Computed values

## adsorbate-free Ru (0001) facet, surface Ru atom (bonded to 9 Ru, and to Ga of the adsorbate; level with the adsorbate-free surface's top heavy atom; one of 3 alike) beside reacted GaEt3 (split into C2H5Ga (on Ru) and 2 × C2H5 (on Ru)), coverage 0.99 per nm²
RPBE ΔSCF on r2SCAN+rVV10 geometries results
remark: its lab check passed, but had no case like this; other products may be lower
core-level Ru 3d5/2 binding energy (from the Fermi level, calibrated to one measured line): 279.61 eV
core-level Ru 3d5/2 binding-energy shift (relative to the substrate's own line): -0.39 eV